First-principles data

crystal; space group; case; theory; IP [eV]
MgSrF₄; Cmc2₁; (010) slab; r²SCAN+rVV10; 8.5
Al2SiO5; I41/amd; (001) surface; r2SCAN; 7.2
InBiBa₄O₈; C2/m; (100) slab; r2SCAN; 3.7
KN₅; Pnma; (010) slab; r2SCAN; 5.0
Ga₂CaS₄; Cccm; (011) slab; r²SCAN+rVV10; 6.8
MoY₃O₆; R3̄; (213̄4) slab; r²SCAN+U; 3.2
Ge2Te3; C2; (001) surface; r²SCAN+rVV10; 5.3
Ca₃Li₄Si₂N₆; C2/m; (010) slab; r2SCAN; 2.9